DFT results

- NaGdO2 (space group I4_1/amd): r²SCAN net magnetic moment μ 0.00 Bohr magnetons per atom
- ZrTi2O (space group Cmmm), neutral O-site vacancy (V_O): r²SCAN total magnetic moment change ΔM upon vacancy formation 0.00 μB
- CuNbO3 (space group Cmcm): HSE06 smallest HSE06 direct gap between the first and second conduction bands near the band edge (up to 5 eV) 0.16 eV
- Na2BSO4F3 (space group P-1): r²SCAN+rVV10 self-trapped hole level depth 2.93 eV, hole self-trapping energy 1.25 eV
- ZrNi3Si2 (space group C2/m), (11-3) surface, slab: large: r²SCAN E_ads(Cl) from r2SCAN -2.00 eV, adsorption energy of OH calculated with the r²SCAN functional -1.22 eV, r²SCAN adsorption energy difference ΔE_Cl − ΔE_OH -0.781 eV
- Tl2Ca3Br8 (space group C2/m): r²SCAN+U, scaled to measurement Mn²⁺ emission energy (r2SCAN+U) 1.98 eV
- Cu4TiTe4 (space group P-43m), (211) surface: r²SCAN (remark: may be polar) surface energy 0.42 J m⁻²
- NbO2F (space group Cc), (010) surface: r²SCAN+rVV10 (remark: a learned potential puts a cut that couldn't be used 0.06 J/m² lower) electron affinity at the semilocal level 5.62 eV, semilocal ionization energy 8.63 eV
- Ag2HgSiTeSe3 (space group Cm): r²SCAN ion-clamped dielectric constant (r²SCAN) 9.49
- CdIn2SiAs4 (space group I-42m): r²SCAN+rVV10 K0 65 GPa
- Heusler Ni2ZrGa (space group Fm-3m): r²SCAN net magnetic moment μ 0.00 Bohr magnetons per atom
- Al5O3N3 (space group Pmm2): HSE06 calculated minimum direct band gap 5.18 eV
- CoNi8 (space group I4/mmm), (301) surface: RPBE ΔE_ads of undissociated N2 at the RPBE level -0.17 eV
- CsCu2In9 (space group P6/mmm), face: (0 0 1): r²SCAN+rVV10, with faces that a learned potential relaxed and DFT didn't energy of formation of a 5 nm nanocrystal based on surface slabs optimised with an ML potential instead of DFT 0.015 eV/atom
- Zr4CoCu (space group I422): r²SCAN K0 108 GPa
- Mg4RhAg3 (space group Im-3m): r²SCAN surface energy of the most stable facet and termination 0.91 J m⁻², Φ (lowest-energy face, lowest-energy termination) 4.14 eV